Calculated properties

* bare Cu(111), Cl atom (in CH3Cl2Si; bonded to Si) of reacted SiMeCl3 (split into CH3Cl2Si (on Cu) and Cl (on Cu)), coverage 1.14 per nm²: PBEsol ΔSCF on r2SCAN+rVV10 geometries (remark: its lab check passed, but had no case like this; other products may be lower) binding energy Eb of the chlorine 2p3/2 level with respect to the Fermi energy after calibration to one experimental line 198.86 eV
* α-cristobalite SiO₂(101) slab with single (Q3) silanols at a coverage of 4.9 nm⁻², Cl atom (in Cl3H2HfO2Y; bonded to Hf; accepting an H bond from O; one of 3 alike) of the adsorbed product of the step Y-O-H* + HfCl4 → Y-O-HfCl3* + HCl (earlier: YCp3 binds at O-H and loses Cp as CpH, then H2O replaces the grafted group's Cp with OH, releasing CpH (twice)), adsorbed at a surface density of 0.61 × 10¹⁴ per cm²: HSE06 ΔSCF on r2SCAN+rVV10 geometries (remark: its lab check passed, but had no case like this; one OH had gained or lost an atom beforehand, which the equation doesn't show; the product may have lower forms) Cl 2p3/2 binding energy (referenced to the vacuum level of the adsorbate-free surface, calibrated to one measured line) 205.43 eV
* clean (110) surface of RuAl, Cl atom (in Cl4Ta; bonded to Ta; one of 2 alike) of reacted TaCl5 (split into Cl4Ta (on Al and Ru) and Cl (on Al and Ru)), adsorbed at a surface density of 1.00 × 10¹⁴ per cm²: r2SCAN ΔSCF on r2SCAN+rVV10 geometries (remark: its lab check passed, but had no case like this; other products may be lower) binding energy Eb of the chlorine 2p3/2 level with respect to the Fermi energy after calibration to one experimental line 198.60 eV
* bare amorphous Al2O3, Cl atom (in Cl3Hf; bonded to Hf; Cl-Hf 2.30 Å) of reacted HfCl4 (split into Cl3Hf (on Al and O) and Cl (on Al)), coverage 0.90 per nm²: r2SCAN ΔSCF on r2SCAN+rVV10 geometries (remark: its lab check passed, but had no case like this; one small patch, and a learned potential made the glass; other products may be lower) Cl 2p3/2 binding energy (referenced to the vacuum level of the adsorbate-free surface, calibrated to one measured line) 205.45 eV
* bare cubic TaN(100), distorted, Cl atom (bonded to Ta of the surface) of reacted SiH2Cl2 (split into ClH2Si (on Ta) and Cl (on Ta)), coverage 0.65 per nm²: PBEsol ΔSCF on r2SCAN+rVV10 geometries (remark: its lab check passed, but had no case like this; the thin slab distorts; the surface is metastable, as it has a lower form; the slab is probably too thin, so it may be 0.4 eV off; other products may be lower) binding energy Eb of the chlorine 2p3/2 level with respect to the Fermi energy after calibration to one experimental line 198.42 eV
* clean Mo(110), Cl atom (in ClMoO; bonded to Mo, and to Mo of the surface) of reacted MoOCl4 (split into ClMoO (on Mo) and 3 × Cl (on Mo)), adsorbed at a surface density of 0.89 × 10¹⁴ per cm²: r2SCAN ΔSCF on r2SCAN+rVV10 geometries (remark: its lab check passed, but had no case like this; other products may be lower) binding energy Eb of the chlorine 2p3/2 level with respect to the Fermi energy after calibration to one experimental line 198.84 eV
* amorphous Si3N4 with 4.3 NH2 and 4.3 NH per nm², Cl atom (bonded to Si; Cl-Si 2.20 Å; one of 2 alike) of intact adsorbed Si2Cl6, coverage 0.86 per nm²: r2SCAN ΔSCF on r2SCAN+rVV10 geometries (remark: its lab check passed, but had no case like this; one small patch, and a learned potential made the glass; the surface is metastable, as it has a lower form) Cl 2p3/2 binding energy (referenced to the vacuum level of the adsorbate-free surface, calibrated to one measured line) 202.60 eV
* chlorinated rutile TiO2(110), with 2.6 terminal Cl and 2.6 bridging Cl per nm², surface Cl atom (bonded to 2 Ti; 0.6 Å below the surface's top heavy atom; one of 3 alike): PBEsol ΔSCF on r2SCAN+rVV10 geometries (remark: its lab check passed, but had no case like this) Cl 2p3/2 binding energy (referenced to the vacuum level, calibrated to one measured line) 204.64 eV
* bare Ru(0001), Cl atom (bonded to 3 Ru of the surface; one of 3 alike) of reacted PCl3 (split into P (on Ru) and 3 × Cl (on Ru)), coverage 0.99 per nm²: r2SCAN ΔSCF on r2SCAN+rVV10 geometries (remark: its lab check passed, but had no case like this; other products may be lower) binding energy Eb of the chlorine 2p3/2 level with respect to the Fermi energy after calibration to one experimental line 198.80 eV
* unpassivated silicon (100) in the p(2×2) tilted-dimer structure, Cl atom (in Cl2Ge; bonded to Ge, and to Si of the surface; one of 2 alike) of reacted GeCl4 (split into Cl2Ge (on Si) and 2 × Cl (on Si)), adsorbed at a surface density of 0.85 × 10¹⁴ per cm²: HSE06 ΔSCF on r2SCAN+rVV10 geometries (remark: its lab check passed, but had no case like this; other products may be lower) Cl 2p3/2 binding energy (referenced to the vacuum level of the adsorbate-free surface, calibrated to one measured line) 204.49 eV
* AlN(0001), with NH2 on three in four of the top Al atoms and NH3 on the rest, Cl atom (in Cl3Si; bonded to Si; one of 3 alike) of reacted SiCl4 (split into Cl3H2NSi (with NH2 from the slab, with no bond to the surface) and Cl (on Al)), coverage 1.00 per nm²: PBEsol ΔSCF on r2SCAN+rVV10 geometries (remark: its lab check passed, but had no case like this; the slab has an unscreened polarization field; the slab's own field lowers the top's lines by roughly 0.55 eV against the substrate's; other products may be lower) Cl 2p3/2 binding energy (referenced to the vacuum level of the adsorbate-free surface, calibrated to one measured line) 204.65 eV
* clean (110) surface of NiAl, Cl atom (bonded to Ni and 2 Al of the surface; one of 2 alike) of reacted Cl2 (split into 2 × Cl (on Al and Ni)), adsorbed at a surface density of 1.08 × 10¹⁴ per cm²: r2SCAN ΔSCF on r2SCAN+rVV10 geometries (remark: its lab check passed, but had no case like this; other products may be lower) binding energy Eb of the chlorine 2p3/2 level with respect to the Fermi energy after calibration to one experimental line 198.76 eV